{"formula": "double perovskite strontium copper tellurate(101) surface", "xc": "r2SCAN+U+rVV10", "remark": "may be polar", "surface energy per unit area [J m-2]": 1.6}
{"formula": "Ti2Hf3Ge3(10-12) surface", "sg": "P6_3/mcm", "xc": "r²SCAN", "surface energy per unit area [J m-2]": 2.1}